Calculated properties

formula, symmetry, system, theory, remark, result
"borophosphosilicate glass (Si28B6P4O75, B:P:Si = 3:2:14)", -, "reaction B-O + H2S → B-SH + H-O of one molecule with one B-O bond, one B–O site (1.37 Å) chosen for a low transition state, B attacked and bonded to 3 O, O leaving and bonded to 1 B and 1 Si at 118° to the bond, measured in the product", r2SCAN+rVV10, the glass is a bond-switching model; the attacked bond doesn't fully break, net atomic charge on the attacked B (Bader) 2.24 e; QTAIM charge of the leaving O atom -1.50 e; partial charge (Bader) on the molecule's S -0.56 e; net Bader charge on the transferring H 0.68 e
3C-SiC, F-43m, "B on C's site next to B on C's site, 3C polytype, charge +1, spin 1/2, about Cs symmetry, nucleus: Si with 3 C at 1.86 to 1.90 Å and 1 B at 2.14 Å, 2.14 Å from the atom with the most spin, mean of 2 alike", r2SCAN on HSE06 geometries, probably depends on the cell's size; the isotropic part lacks core polarization, isotropic HFCC of ²⁹Si -4.69 MHz; silicon-29 dipolar hyperfine coupling constant (A∥ − A_iso)/2 -4.07 MHz
cubic Y2O3, No. 206, "point defect Sb_{Y}, 6-fold O-coordinated Y site, mean distance 2.28 Å, total magnetic moment 1 μB for q = -1 and 0 μB for q = -2", DD-r2SCAN, one charge is never the lowest (negative U); such values missed their lab check, "lattice relaxation energy in charge state -1, starting from the relaxed structure of charge state -2 1.09 eV; Huang–Rhys factor on the q = -1 potential energy surface, starting from the q = -2 structure 36; effective vibrational quantum ħΩ at charge -1 along the generalized coordinate Q between charge states -1 and -2 25 meV; lattice relaxation energy in charge state -2, starting from the relaxed structure of charge state -1 1.20 eV; Huang–Rhys factor on the q = -2 potential energy surface, starting from the q = -1 structure 37; effective vibrational quantum ħΩ at charge -2 along the generalized coordinate Q between charge states -1 and -2 28 meV"
polar o-ZrO2 with 12.5% of the cations replaced by Tb and 3.12% of the O sites left vacant as compensation, -, "fully relaxed, single Zr28Tb4O62 SQS", r2SCAN+rVV10, a more distorted form of the stress-free polar phase is lower, mean BEC of Tb 4.03 e; mean BEC of Zr 5.30 e; mean BEC of O -2.65 e
shorted capacitor of wurtzite Al0.67Sc0.33N (0001) on Mo(110) and under Al(111), -, "8 cation planes thick, ordered alloy with zigzag chains of the rarer cation, bcc Mo and fcc Al strained to fit the film, abrupt single-domain model, at the top electrode", PBEsol with a finer k-mesh on r2SCAN+rVV10 geometries, the same calculation in r2SCAN+rVV10 missed its lab check; an electrode reconstructed; includes any change in the interface's bonding, n-type Schottky barrier for P away from the electrode relative to P toward it -0.06 eV
Ni(Me-amd)2 adsorbed on Al-terminated NiAl(100), -, "Me-amd: N,N'-dimethylacetamidinate", RPBE//rev-vdW-DF2, "the same calculation in rev-vdW-DF2 missed its lab check; some starts fell apart, so it may be short-lived", "energy of adsorption (negative = exothermic) -3.64 eV; formation energy taking Ni(s), CH4(g), NH3(g) and H2(g) as the reference states 8.45 eV"
clean c-TaN(100) with a distorted structure, -, "surface Ta atom (bonded to 5 N, and to N of the adsorbate; 0.6 Å below the adsorbate-free surface's top heavy atom; one of 2 alike) beside intact adsorbed N2H4, adsorbed at a surface density of 0.65 × 10¹⁴ per cm²", RPBE ΔSCF on r2SCAN+rVV10 geometries, "its lab check passed, but had no case like this; the thin slab distorts; the surface is metastable, as it has a lower form; the slab is probably too thin, so it may be 0.4 eV off; its calibration, in a metal, may not carry over", "Ta 4f7/2 core-level binding energy (CLBE, Fermi-level reference, aligned to one measured peak) 23.66 eV"
Sc-terminated ScSi(010) slab with S substituted at one Sc site 4.8 Å below the surface, -, "in the c < a < b setting, S leaves the lattice site during relaxation", rev-vdW-DF2, -, height of the sulfur atom over the uppermost atoms of the pristine surface -3.69 Å; distance of S from the ideal lattice position 1.14 Å; shortest d(S–Si) 2.16 Å; q_Bader(S) -1.31 e; maximum host-atom displacement Δr_max 0.55 Å
non-crystalline In-Ga oxide of metal composition In:Ga = 1:2, -, "Ga atom (bonded to 5 O; to 4 O without the defect; 3.94 Å from the defect) at an O vacancy holding one H (charge +1; as H on metal; the missing O was bonded to 2 In and 2 Ga; nearest metals Ga at 1.9 Å, In at 2.1 Å, In at 2.3 Å, Ga at 2.5 Å and Ga at 3.7 Å)", r2SCAN, such values missed their lab check; a learned potential made the glass; the structure isn't a minimum in HSE06, ⁷¹Ga NMR quadrupolar coupling parameter C_Q -22.2 MHz; η_Q 0.50
the reaction CO2* → CO* + O* on Si-terminated tetragonal WSi2(112) precovered with 12.9 O per nm², -, 1.24 nm² cell, r2SCAN+rVV10//rev-vdW-DF2, "the same calculation in rev-vdW-DF2 missed its lab check on clean surfaces' barriers; the surface itself rearranges; the layer rearranges into a higher form than its reference, and a lower one may exist; may include a further rebuilding of the surface", "activation energy (E_a) relative to the adsorbed reactant state 1.30 eV; reverse activation energy relative to the separately adsorbed products 1.87 eV; transition-state energy referenced to the vapor-phase reactant 0.09 eV; transition-state destabilisation relative to the clean surface, both energies referenced to the gas (positive = less stable) 0.49 eV"
clean (100) surface of Cu, -, "reaction NH3 → NH2* + H* (dissociative adsorption), cell cross-section 1.01 nm² parallel to the surface", transition-state theory on RPBE//r2SCAN+rVV10, r2SCAN+rVV10 missed its lab check on barriers, "log10[k(300 °C)/s⁻¹], starting from the adsorbed state -0.2; log10[k(400 °C)/s⁻¹], starting from the adsorbed state 1.6"
a single Al adatom at a B step (with a triangular microfacet) of Hf(0001), -, -, transition-state theory on PBEsol, "the same calculation in r2SCAN+rVV10 missed its lab check on barriers; the prefactor is assumed, and may be tenfold off; only a scale, as the barrier is under 3 kT", "exchange-mediated step-descent rate per path, 400 °C 3.5e+11 s⁻¹"
Nb_4 cluster on β-Si3N4(10-10) with 4.5 NH2 and 4.5 NH groups per nm², -, "lowest-lying isomer found, unreacted with the support", rev-vdW-DF2, the same calculation in r2SCAN+rVV10 missed its lab check; may include a change of the surface itself; rests on an intact structure that is metastable against reacting with the surface, E_detach (one atom to an isolated adatom) 3.40 eV
AlH2(CH3) adsorbed on the Al/Cu-terminated (101) surface of θ-CuAl2, -, -, detailed balance with unit sticking on RPBE//rev-vdW-DF2, the same calculation in rev-vdW-DF2 missed its lab check on binding energies, log10 of the rate constant for desorption in s⁻¹ at 200 °C 5.8; log10 of the rate constant for desorption in s⁻¹ at 300 °C 7.8; log10 of the rate constant for desorption in s⁻¹ at 400 °C 9.1
zinc-blende InP, No. 216, "P_{In}-Cd_{In} associate, minimum-energy configuration at every charge state", HSE06, -, "lowest diagonal component of the elastic dipole tensor in its principal axes, for charge state -1 and a Fermi level at the valence band edge (positive if it swells the crystal) -8.7 eV; middle eigenvalue of the elastic dipole tensor, charge state -1, E_F at the valence band maximum (positive for lattice expansion) -8.3 eV; largest principal value of the elastic dipole tensor in charge state -1 with the Fermi level at the VBM (positive for lattice expansion) 1.1 eV"
SiHF2CH3 + HF → SiHF3 + CH4 (gas-phase protonolysis), -, -, PBE0-D3(BJ)//ωB97X-D3(BJ), the same calculation in ωB97M-V missed its lab check on activation energies, activation enthalpy at 298 K relative to the separated reactants on the singlet surface 121.7 kJ/mol
reaction Ir(hfac)(CO)2(g) + O2(g) → Ir(s) + CF3CHO(g) + 3/2 CF2O(g) + 7/2 CO(g), -, hfac: hexafluoroacetylacetonate, ωB97M-V with measured sublimation enthalpies, this method missed its lab check, ΔH_rxn(298 K) -1.99 eV
"ZnSe:Cl (F-43m, N_Cl = 6.9×10²⁰ cm⁻³, 3.12% of Se sites)", -, "periodic dopants in the neutral charge state, lattice vectors of the r2SCAN-relaxed undoped host, spin-orbit effects omitted", LAK on r2SCAN geometries, the same calculation in HSE06 missed its lab check, calculated band gap change of the undoped host at the same electron concentration in a jellium background -0.006 eV
isolated slab with 8 metal-atom layers built from bulk ferroelectric Pca21 ZrO2 in the (011) orientation, -, "polar c axis, F⁻ adsorption on the positive face and H⁺ adsorption on the negative face, 1 of each per 38 Å² surface cell", r2SCAN+rVV10, not checked against measurements; the bare film is only metastable; sensitive to the arrangement of H, "ionisation potential shift relative to the clean slab (measured from the bulk valence band maximum, averaged over the two faces) 1.11 eV"
surface reaction CH3C(CH)(CH3)NH2(ads) + O(ads) → CH3C(C)(CH3)NH2(ads) + OH(ads) on W(110), -, -, RPBE//rev-vdW-DF2, not checked against measurements, ΔE of reaction with adsorbates at infinite separation 0.53 eV
MoOI3/Mo5Si3(110) (Si-terminated), -, -, optB88-vdW//rev-vdW-DF2, the same calculation in rev-vdW-DF2 missed its lab check on binding energies, "G_ads (harmonic), 10 Pa, 200 °C -2.34 eV; G_ads (harmonic), 10 Pa, 300 °C -2.01 eV; G_ads (harmonic), 10 Pa, 400 °C -1.69 eV"
isolated Pd atom adsorbed at the B-type ledge of Zn(0001) (triangular microfacet geometry), -, -, transition-state theory on r2SCAN+rVV10, "this method missed its lab check on barriers; the adatom is metastable, as it's lower once it enters or rearranges the surface", jump rate per path over the step edge to the lower terrace at 25 °C 140000 s⁻¹; jump rate per path over the step edge to the lower terrace at 100 °C 3.8e+06 s⁻¹; jump rate per path over the step edge to the lower terrace at 250 °C 1.6e+08 s⁻¹; jump rate per path over the step edge to the lower terrace at 400 °C 1.3e+09 s⁻¹
wurtzite GaN, P63mc, "In on Ga's site next to a vacancy of Ga, charge 0, spin 3/2, about Cs symmetry, nucleus: Ga with 4 N at 1.92 to 1.95 Å, 3.88 Å from the atom with the most spin, mean of 2 alike", HSE06, the isotropic part lacks core polarization, ⁶⁹Ga isotropic hyperfine coupling -33.5 MHz; anisotropic part (A∥ − a_iso)/2 of the ⁶⁹Ga hyperfine interaction -0.30 MHz
reaction Hf(CH3)2Cp2* → Hf(CH3)2(Cp)* + (Cp)* on Hf/N-terminated HfN(100), -, -, r2SCAN+rVV10//rev-vdW-DF2, the same calculation in rev-vdW-DF2 missed its lab check; the saddle is mainly another motion than the bond's breaking, transition-state energy referenced to the vapor-phase reactant -0.47 eV
gaseous Rh(EtCp)(C2H4), -, name: (ethylcyclopentadienyl)(ethylene)rhodium, G0W0@ωB97X-D3(BJ)//ωB97X-D3(BJ), not checked against measurements, "electron binding energy of occupied level 7, numbered downward from the highest with degenerate levels taken together 12.2 eV; electron binding energy of occupied level 8, numbered downward from the highest with degenerate levels taken together 12.4 eV; electron binding energy of occupied level 9, numbered downward from the highest with degenerate levels taken together 12.8 eV; electron binding energy of occupied level 10, numbered downward from the highest with degenerate levels taken together 13.3 eV; electron binding energy of occupied level 11, numbered downward from the highest with degenerate levels taken together 13.6 eV; electron binding energy of occupied level 12, numbered downward from the highest with degenerate levels taken together 14.1 eV"
"(0001)-oriented AlN with three-quarters of a monolayer of fluorine atoms, referenced to the topmost aluminum layer", -, "C atom (bonded to H and 2 C; one of 3 alike) of intact adsorbed pyridine, adsorbed at a surface density of 1.00 × 10¹⁴ per cm²", HSE06 ΔSCF on r2SCAN+rVV10 geometries, not checked against measurements; the slab has an unscreened polarization field; a bond of the surface opens, "C 1s XPS binding-energy shift relative to C bonded to H and 2 C in pyridine vapour, averaged over 3 such atoms -0.03 eV"
La(Hf) substitutional point defect at the 180° domain wall with (010) wall plane in FE orthorhombic Pca2_1 Hf0.5Zr0.5O2, -, "tetragonal pattern preserved, polar layers aligned, layered cation order alternating along c, ε = -1% biaxial ⊥ polar axis, q = -1, site (0, 0, 0) in the non-polar parent cell, 53 Å² of wall per defect", r2SCAN on r2SCAN+rVV10 geometries, "not checked against measurements; the wall slides freely from some places; the wall is held partway through a step, so it depends on the defects' spacing; uncorrected for its images' field, which can attract the wall", "binding energy of the defect to the domain wall, positive for attraction 0.269 eV"
bond-breaking step HCHO* → CH2* + oxygen adatom on molybdenum (110) with a preadsorbed CH2CHCHCH2 density of 1.8 nm⁻², -, 1.12 nm² of surface per periodic cell, harmonic transition-state theory on RPBE//rev-vdW-DF2, the layer has a lower arrangement that the search missed, "log10(k_f/s⁻¹) at 200 °C 8.5; log10(k_f/s⁻¹) at 300 °C 9.3; log10(k_f/s⁻¹) at 400 °C 9.9; 300 °C reverse rate constant per site at unit coverages, log10(k/s⁻¹) -4.9"
Ru2Al3, I4/mmm, Zr on Ru's site, PBEsol on r2SCAN geometries, not checked against measurements, solution energy of Zr relative to bulk Zr and bulk Ru 1.39 eV
CHF2CF2CHF2 → CHF2CF2CF2 + H (gas phase), -, "parent molecule: 1,1,2,2,3,3-hexafluoropropane", CCSD(T)//ωB97X-D3(BJ), not checked against measurements, bond dissociation energy (BDE) at 0 K 4.39 eV
"aqueous cleavage of the Si-Si bond of SiHF-Si on an edge of a ten-atom cage cut from silicon and capped with H, as on a (100) face (a cluster model of silicon) by acid hydrolysis with H3O⁺", -, "3 additional explicit water molecules, 1 M etchant, direct pathway without an adduct, not the lowest path found", ωB97M-V/C-PCM//B3LYP-D4, "this method missed its lab check; probably too high, as the hydronium must stay beside the bond", "overall free-energy barrier ΔG‡ (25 °C, largest climb from the reactants or any earlier minimum) 170.7 kJ/mol"
water-induced Si–H scission in the Si model cluster Si(SiH3)3-H under aqueous conditions, -, "4 additional explicit water molecules, pure water, associative mechanism", ωB97M-V/C-PCM//B3LYP-D4, this method missed its lab check; the change with temperature is unreliable, log10(k_Eyring/s⁻¹) per bond at 80 °C in pure water -9.6; log10(k_Eyring/s⁻¹) per bond at 160 °C in pure water -7.2